Calculated properties

Q: What does HSE06 on r2SCAN geometries give for 1.5×10²¹ cm⁻³ In-doped Si₃Ge (P-4m2 host, Si-site dopant fraction 4.17%) (ordered alloy, periodic array of neutral dopants, site beside 2 Si and 2 Ge, at the undoped r2SCAN lattice, site symmetry mm2, no spin-orbit coupling) (remark: not checked against measurements; another form is close in energy, and other methods may prefer it)?
A: The ratio of free-hole concentration to dopant concentration is 1.

Task: estimate the TASK on r2SCAN geometries result for InAs (F-43m) with Ge on 6.25% of the As sites (1.1×10²¹ cm⁻³) (periodic array of neutral dopants, at the undoped r2SCAN+rVV10 lattice, no spin-orbit coupling) (remark: not checked against measurements).
Answer: ratio of free-hole concentration to dopant concentration 1

Task: estimate the TASK on r2SCAN geometries result for Cd-substituted InP (F-43m, 1.56% Cd occupancy on the In site, 3.1×10²⁰ cm⁻³) (periodic dopant array, charge state q = 0, cell fixed to the undoped r2SCAN+rVV10 lattice, no SOC) (remark: not checked against measurements).
Answer: ratio of free-hole concentration to dopant concentration 1

Task: estimate the LAK on r2SCAN geometries result for 4H-SiC (P63mc) with Al on 2.08% of the Si sites (1.0×10²¹ cm⁻³) (periodic array of neutral dopants, site beside 4 C (hexagonal), at the undoped r2SCAN lattice, site symmetry 3m, no spin-orbit coupling) (remark: not checked against measurements; another form is close in energy, and other methods may prefer it).
Answer: ratio of free-hole concentration to dopant concentration 1

Q: What does r2SCAN meta-GGA give for Ge-substituted GaAs (F-43m, 3.7% Ge occupancy on the As site, 8.1×10²⁰ cm⁻³) (without spin-orbit coupling, periodic arrangement of neutral dopant atoms, undoped bulk r2SCAN cell dimensions) (remark: not checked against measurements)?
A: The ratio of free-hole concentration to dopant concentration is 1.

Q: What does LAK on r2SCAN+rVV10 geometries give for 2H-MoS2 (P63/mmc) with Ta on 4.17% of the Mo sites (7.7×10²⁰ cm⁻³) (bulk layered crystal, periodic array of neutral dopants, at the undoped r2SCAN+rVV10 lattice, no spin-orbit coupling) (remark: not checked against measurements)?
A: The ratio of free-hole concentration to dopant concentration is 1.

Task: estimate the TASK on r2SCAN geometries result for 3C-SiC (F-43m) with Ga on 0.926% of the Si sites (4.5×10²⁰ cm⁻³) (periodic array of neutral dopants, at the undoped r2SCAN lattice, no spin-orbit coupling) (remark: not checked against measurements).
Answer: ratio of free-hole concentration to dopant concentration 1

Task: estimate the TASK on r2SCAN geometries result for SiGe (F-43m) with Al on 1.56% of the Ge sites (3.7×10²⁰ cm⁻³) (ordered alloy, periodic array of neutral dopants, at the undoped r2SCAN lattice, no spin-orbit coupling) (remark: not checked against measurements).
Answer: ratio of free-hole concentration to dopant concentration 1

Task: estimate the LAK on r2SCAN geometries result for Si-substituted GaAs (F-43m, 3.7% Si occupancy on the As site, 8.1×10²⁰ cm⁻³) (without spin-orbit coupling, periodic arrangement of neutral dopant atoms, undoped bulk r2SCAN cell dimensions) (remark: not checked against measurements).
Answer: ratio of free-hole concentration to dopant concentration 1

Q: What does TASK on r2SCAN+rVV10 geometries give for Nb-substituted 2H-MoS₂ (P63/mmc, 4.17% of Mo replaced, N_Nb = 7.7×10²⁰ cm⁻³) (layered bulk crystal, periodic neutral dopants, pristine r2SCAN+rVV10 cell, no SOC) (remark: not checked against measurements)?
A: The ratio of free-hole concentration to dopant concentration is 1.

Q: What does LAK on r2SCAN geometries give for Ge-substituted InAs (F-43m, 3.7% Ge occupancy on the As site, 6.6×10²⁰ cm⁻³) (periodic dopant array, charge state q = 0, cell fixed to the undoped r2SCAN+rVV10 lattice, no SOC) (remark: not checked against measurements)?
A: The ratio of free-hole concentration to dopant concentration is 1.

Q: What does LAK on r2SCAN geometries give for Al-substituted 4H-SiC (P63mc, 2.78% of Si atoms replaced, dopant density 1.3×10²¹ cm⁻³) (r2SCAN cell dimensions of the dopant-free crystal, periodic neutral dopants, h site 4-fold coordinated by C, local point group 3m, spin-orbit effects excluded) (remark: not checked against measurements; another form is close in energy, and other methods may prefer it)?
A: The ratio of free-hole concentration to dopant concentration is 1.

Q: What does HSE06 on r2SCAN+rVV10 geometries give for As-substituted 2H-MoSe₂ (P63/mmc, 2.08% of Se replaced, N_As = 6.7×10²⁰ cm⁻³) (layered bulk crystal, periodic neutral dopants, pristine r2SCAN+rVV10 cell, no SOC) (remark: not checked against measurements)?
A: The ratio of free-hole concentration to dopant concentration is 1 and the theoretical forbidden energy gap of the dopant-free host is 1.388 eV.

Task: estimate the HSE06 on r2SCAN geometries result for Si (Fd-3m) with In on 1.56% of the Si sites (7.7×10²⁰ cm⁻³) (periodic array of neutral dopants, at the undoped r2SCAN lattice, no spin-orbit coupling) (remark: not checked against measurements).
Answer: ratio of free-hole concentration to dopant concentration 1 and theoretical forbidden energy gap of the dopant-free host 1.142 eV

Task: estimate the LAK on r2SCAN geometries result for aluminum-doped Si₃Ge (P-4m2) containing 3.8×10²⁰ cm⁻³ of substitutional Al_Ge (3.12% of that sublattice) (ordered alloy, periodically repeated neutral dopants, lattice constants fixed at the undoped r2SCAN values, no SOC) (remark: not checked against measurements).
Answer: ratio of free-hole concentration to dopant concentration 1

Task: estimate the LAK on r2SCAN geometries result for gallium-doped Si₃Ge (P-4m2) containing 7.5×10²⁰ cm⁻³ of substitutional Ga_Ge (6.25% of that sublattice) (ordered alloy, periodically repeated neutral dopants, lattice constants fixed at the undoped r2SCAN values, no SOC) (remark: not checked against measurements).
Answer: ratio of free-hole concentration to dopant concentration 1

Task: estimate the LAK on r2SCAN geometries result for Zn-doped GaN (P63mc, 1.39% of Ga sites substituted, 6.1×10²⁰ cm⁻³) (without spin-orbit coupling, periodic arrangement of neutral dopant atoms, undoped bulk r2SCAN cell dimensions) (remark: not checked against measurements).
Answer: ratio of free-hole concentration to dopant concentration 1

Task: estimate the TASK on r2SCAN geometries result for Cd-substituted InP (F-43m, In-site dopant fraction 6.25%, dopant concentration 1.2×10²¹ cm⁻³) (periodic dopant array, charge state q = 0, cell fixed to the undoped r2SCAN+rVV10 lattice, no SOC) (remark: not checked against measurements).
Answer: ratio of free-hole concentration to dopant concentration 1

Task: estimate the r2SCAN meta-GGA result for In-substituted SiGe (F-43m, 0.926% In occupancy on the Ge site, 2.2×10²⁰ cm⁻³) (ordered alloy, periodically repeated neutral dopants, lattice constants fixed at the undoped r2SCAN values, no SOC) (remark: not checked against measurements).
Answer: ratio of free-hole concentration to dopant concentration 1

Q: What does LAK on r2SCAN geometries give for Ge (Fd-3m) with B on 3.12% of the Ge sites (1.4×10²¹ cm⁻³) (periodic array of neutral dopants, at the undoped r2SCAN lattice, no spin-orbit coupling, conduction band edge taken at L) (remark: not checked against measurements)?
A: The ratio of free-hole concentration to dopant concentration is 1.

Task: estimate the TASK on r2SCAN geometries result for SiGe (F-43m) with Ga on 0.926% of the Si sites (2.2×10²⁰ cm⁻³) (ordered alloy, periodic array of neutral dopants, at the undoped r2SCAN lattice, no spin-orbit coupling) (remark: not checked against measurements).
Answer: ratio of free-hole concentration to dopant concentration 1

Task: estimate the LAK on r2SCAN+rVV10 geometries result for 2H-MoTe₂ (P63/mmc) with 12.5% of the Mo atoms replaced by Nb (1.6×10²¹ cm⁻³) (layered bulk crystal, periodic neutral dopants, pristine r2SCAN+rVV10 cell, no SOC) (remark: not checked against measurements).
Answer: ratio of free-hole concentration to dopant concentration 1

Task: estimate the TASK on r2SCAN+rVV10 geometries result for 2H-WSe₂ (P63/mmc) with 12.5% of the W atoms replaced by Nb (2.0×10²¹ cm⁻³) (layered bulk crystal, periodic neutral dopants, pristine r2SCAN+rVV10 cell, no SOC) (remark: not checked against measurements).
Answer: ratio of free-hole concentration to dopant concentration 1

Q: What does LAK on r2SCAN geometries give for Tl-doped Ge (Fd-3m, 6.8×10²⁰ cm⁻³, 1.56 at.% substitutional Tl) (neutral dopants in a periodic supercell, undoped r2SCAN lattice parameters, without SOC, CBM taken at L) (remark: not checked against measurements)?
A: The ratio of free-hole concentration to dopant concentration is 1.

Task: estimate the HSE06 on r2SCAN geometries result for InAs (F-43m) with Cd on 3.12% of the In sites (5.6×10²⁰ cm⁻³) (periodic array of neutral dopants, at the undoped r2SCAN+rVV10 lattice, no spin-orbit coupling) (remark: not checked against measurements).
Answer: ratio of free-hole concentration to dopant concentration 1 and theoretical forbidden energy gap of the dopant-free host 0.381 eV

Task: estimate the HSE06 on r2SCAN geometries result for Al-substituted SiGe (F-43m, 3.12% Al occupancy on the Si site, 7.3×10²⁰ cm⁻³) (ordered alloy, periodically repeated neutral dopants, lattice constants fixed at the undoped r2SCAN values, no SOC) (remark: not checked against measurements).
Answer: ratio of free-hole concentration to dopant concentration 1 and theoretical forbidden energy gap of the dopant-free host 1.091 eV

Q: What does TASK on r2SCAN geometries give for Cd-substituted InAs (F-43m, In-site dopant fraction 6.25%, dopant concentration 1.1×10²¹ cm⁻³) (periodic dopant array, charge state q = 0, cell fixed to the undoped r2SCAN+rVV10 lattice, no SOC) (remark: not checked against measurements)?
A: The ratio of free-hole concentration to dopant concentration is 1.

Task: estimate the TASK on r2SCAN+rVV10 geometries result for 2H-WSe2 (P63/mmc) with As on 6.25% of the Se sites (2.0×10²¹ cm⁻³) (bulk layered crystal, periodic array of neutral dopants, at the undoped r2SCAN+rVV10 lattice, no spin-orbit coupling) (remark: not checked against measurements).
Answer: ratio of free-hole concentration to dopant concentration 1

Q: What does TASK on r2SCAN geometries give for B-substituted 4H-SiC (P63mc, 2.08% of C atoms replaced, dopant density 1.0×10²¹ cm⁻³) (r2SCAN cell dimensions of the dopant-free crystal, periodic neutral dopants, k site 4-fold coordinated by Si, local point group 3m, spin-orbit effects excluded) (remark: not checked against measurements; another form is close in energy, and other methods may prefer it; one dopant per cell can't show mixed charge states)?
A: The ratio of free-hole concentration to dopant concentration is 1.

Q: What does LAK on r2SCAN+rVV10 geometries give for vanadium-doped 2H-WS₂ (P63/mmc) at a doping level of 7.7×10²⁰ atoms/cm³ (4.17% W-site substitution) (layered bulk crystal, periodic neutral dopants, pristine r2SCAN+rVV10 cell, no SOC) (remark: not checked against measurements)?
A: The ratio of free-hole concentration to dopant concentration is 1.

Task: estimate the HSE06 on r2SCAN geometries result for Ge-substituted GaAs (F-43m, As-site dopant fraction 6.25%, dopant concentration 1.4×10²¹ cm⁻³) (without spin-orbit coupling, periodic arrangement of neutral dopant atoms, undoped bulk r2SCAN cell dimensions) (remark: not checked against measurements).
Answer: ratio of free-hole concentration to dopant concentration 1 and theoretical forbidden energy gap of the dopant-free host 1.300 eV

Task: estimate the HSE06 on r2SCAN geometries result for Al-substituted SiGe (F-43m, 3.7% Al occupancy on the Si site, 8.7×10²⁰ cm⁻³) (ordered alloy, periodically repeated neutral dopants, lattice constants fixed at the undoped r2SCAN values, no SOC) (remark: not checked against measurements).
Answer: ratio of free-hole concentration to dopant concentration 1 and theoretical forbidden energy gap of the dopant-free host 1.100 eV